First-principles data

vdW-DF gives Hf2ZrSnSe4S4 (space group #12) (remark: doubtful: it includes the strain energy of another functional's geometry) an energy of mixing from Hf2ZrSnSe8 and Hf2ZrSnS8 in the C2/m structure of 12.07 meV/atom. hybrid DFT (HSE06) gives Hf2ZrSnSe6S2 (space group #5) (remark: doubtful: it includes the strain energy of another functional's geometry) an energy of mixing from Hf2ZrSnSe8 and Hf2ZrSnS8 in the C2/m structure of 3.185 meV/atom.